Formula; Symmetry; Case; Theory; Remark; Result
Ta2NbC2Si; I4mm; in the Ta2VC2Si lattice; r2SCAN; -; "average nearest-neighbor distance 2.201 Å; Nb-site bond length averaged over the 5 nearest neighbours 2.147 Å"
Cs4Na3LiSe4; I-42m; -; mBJ; -; electron effective mass m* 0.50 m₀
Lu2RuNi3; R-3m; -; PET-OMat-S (machine-learned potential); without LO-TO splitting; ω_max(Γ) 277 cm⁻¹
Cd4Hg3S6Se; R3m; at p = 4 GPa; PBEsol; -; frequency of the lowest Γ-point optical mode (negative values denote imaginary frequencies) 10.28 cm⁻¹
La3LuO6; P3m1; at p = 15 GPa; r²SCAN+SOC; -; volume 14.0 A^3/atom
Hg3MgSeTe3; Pmm2; -; PET-MAD-S 1.6+D3(BJ) (machine-learned potential); -; bulk modulus B 41 GPa
CaBiAsO6; P312; under biaxial strain of -0.5% in the (11-20) plane; MACE-MPA-0+D3(BJ) (machine-learned potential); -; volume 13.2 A^3/atom
Zr5Sn3O16; P1; -; rigid-ion Morse (force field); doubtful: the cell isn't fully relaxed; "transverse sound velocity vt of the polycrystalline aggregate 4.545 km s⁻¹; θD from the mean sound velocity 672.6 K"
GaNbO4 (gallium niobate); I-4; uniaxially strained by +2% along [110], zero transverse strain; G0W0+BSE; -; "Eb (lowest direct exciton) 2.566 eV; lowest optically allowed excitonic transition energy 5.200 eV; refractive index at 589 nm including excitonic effects 1.637"
SrRh2As2; I4/mmm; +2.4% uniaxial strain parallel to [001]; CHGNet 0.3.0 (machine-learned potential); without LO-TO splitting; ω_max(Γ) 209 cm⁻¹
Li2ZnGeS2Se2; C2; -; PBEsol; -; "frequency of the lowest Γ-point optical mode (negative values denote imaginary frequencies) 78.14 cm⁻¹; average high-frequency dielectric constant 5.849; directionally averaged long-wavelength refractive index 2.418"
Rb2NaZnF6; Fm-3m; -; rMS-RPBEl; -; volume 16.9 A^3/atom
Hg2Zn3S4Se; Imm2; -; Stillinger-Weber (force field); without LO-TO splitting; ω_max(Γ) 446 cm⁻¹
LaAgCdSb2; P3m1; at 4 GPa; HSE06; -; "unit-cell parameter a 4.604 Å; c-axis lattice parameter 7.341 Å; theoretical density 7.427 g/cc; average nearest-neighbor distance 2.875 Å; shortest Cd–neighbor distance in the first coordination shell 2.815 Å; distance from cadmium to the furthest atom in its first coordination sphere 2.835 Å"
CuAlI4; I-4; -; LDA+U; doubtful; harmonic mean of the directional hole effective masses 1.033 m₀
CoAgSn4; P4/mmm; -; r2SCAN; -; formation energy 0.11 eV/atom